Simulation summary

When Ra2GaSbO6 (space group Fm-3m) is calculated with r²SCAN, the density is 8.97 g/cm³ and the cohesive energy is 4.82 eV/atom. We ran r²SCAN on Cu1 Pd2 Sn1 (space group #59) and found that its density is 10.69 g/cm³, its energy above competing phases is 10 meV/atom, its cohesive energy is 4.22 eV/atom and its states at Fermi level is 0.40 per eV per atom. In experiments on Cu1 Pd2 Sn1 (cabriite, Pmmm), the density is 10.73 g/cm³ (X-ray density). When KTlO2 (space group R-3m) is calculated with r²SCAN, the density is 7.24 g/cm³. When Rb5Tl2In2I9 (space group P-3m1) is calculated with r²SCAN, the density is 4.29 g/cm³, the energy above competing phases is 17 meV/atom and the cohesive energy is 2.57 eV/atom. When FeGaF6 (space group R-3) is calculated with r²SCAN, the density is 4.12 g/cm³, the energy above competing phases is 13 meV/atom and the cohesive energy is 4.35 eV/atom. When B4 Li8 Ni2 Rh5 (space group #38) is calculated with r²SCAN, the density is 5.62 g/cm³, the energy above competing phases is 33 meV/atom, the cohesive energy is 4.23 eV/atom and the states at Fermi level is 0.20 per eV per atom. We ran r²SCAN on CrB-type ScSi (space group Cmcm) and found that its density is 3.35 g/cm³, its energy above competing phases is -92 meV/atom, its cohesive energy is 5.22 eV/atom and its states at Fermi level is 0.49 per eV per atom. Measurements on it find a density of 3.363 g/cm³ (X-ray). We ran r²SCAN on As1 Ba1 Li1 P6 (space group #11) and found that its density is 3.05 g/cm³, its energy above competing phases is 30 meV/atom and its cohesive energy is 3.50 eV/atom. We ran r²SCAN on Be2 Hf1 Ni2 (space group #139) and found that its density is 9.08 g/cm³, its energy above competing phases is 77 meV/atom, its cohesive energy is 5.04 eV/atom and its states at Fermi level is 0.43 per eV per atom. When ZnZrF$_{6}$ (zinc fluorozirconate) (space group #163) is calculated with GGA-PBE, the density is 3.75 g/cm³, the energy above competing phases is 22 meV/atom and the cohesive energy is 4.97 eV/atom. When AlSeI (space group Pmn21) is calculated with GGA-PBE, the density is 3.54 g/cm³, the energy above competing phases is 0 meV/atom and the cohesive energy is 3.23 eV/atom. When AlSeI (monoclinic, P21/m) is measured, the density is 3.3 g/cm³. When Rh3 Zr5 (space group #193) is calculated with r²SCAN, the density is 8.26 g/cm³, the energy above competing phases is 19 meV/atom, the cohesive energy is 6.24 eV/atom and the states at Fermi level is 0.84 per eV per atom. We ran r2SCAN+D4 on Si3I3Br4 (space group P-1) and found that its density is 3.50 g/cm³. We ran r2SCAN+U on C1 Fe2 O9 Sr4 (space group #42) and found that its density is 4.76 g/cm³ and its energy above competing phases is 9 meV/atom. When As2 Cs1 Li1 O6 (space group #1) is calculated with r²SCAN, the density is 3.83 g/cm³ and the cohesive energy is 4.16 eV/atom. We ran r²SCAN on Al1 Ba1 F1 O4 Sr2 (space group #140) and found that its density is 5.26 g/cm³, its energy above competing phases is -12 meV/atom and its cohesive energy is 5.75 eV/atom. When Ta9Os5Rh2Ir4 (space group I-4) is calculated with GGA-PBE, the density is 18.43 g/cm³, the energy above competing phases is 58 meV/atom, the cohesive energy is 8.20 eV/atom and the states at Fermi level is 0.93 per eV per atom. When F3 Tl1 V1 (space group #221) is calculated with r2SCAN+rVV10, the density is 7.23 g/cm³, the energy above competing phases is 16 meV/atom and the cohesive energy is 4.64 eV/atom. When 2H-niobium(IV) sulfide is calculated with r2SCAN+D4, the density is 4.40 g/cm³ and the states at Fermi level is 0.50 per eV per atom. In the lab, it shows a density of 4.41 g/cm³ (hexagonal). We ran r2SCAN+U on Ca4MgO5 (space group Cm) (no spin) and found that its density is 3.36 g/cm³. We ran r2SCAN+rVV10 on Ac2 Cs1 Cu1 Se4 (space group #122) and found that its density is 6.81 g/cm³, its energy above competing phases is 69 meV/atom and its cohesive energy is 4.69 eV/atom. We ran r2SCAN+U on Fe4 O7 Sr3 (space group #65) and found that its density is 5.09 g/cm³ and its energy above competing phases is 47 meV/atom. When Al2 Ba2 O5 (space group #12) is calculated with r²SCAN, the density is 4.63 g/cm³ and the cohesive energy is 5.91 eV/atom. When S3 Ta1 Tl1 (space group #62) is calculated with r2SCAN+rVV10, the density is 6.96 g/cm³, the energy above competing phases is -38 meV/atom and the cohesive energy is 4.94 eV/atom.